ordered Hf0.75Zr0.25Se2 (space group P2/m) | DFT-r2SCAN | heat of formation: -1.42 eV/atom
K3Cu3P2 (space group R-3m) | PBEsol+D3(BJ) | heat of formation: -0.29 eV/atom
Pd9CdIn2 (space group P-3m1) | SevenNet-0 (machine-learned potential) | heat of formation: -0.39 eV/atom
HfZrCoNi (space group Amm2) | PET-OMat-S (machine-learned potential) | heat of formation: -0.45 eV/atom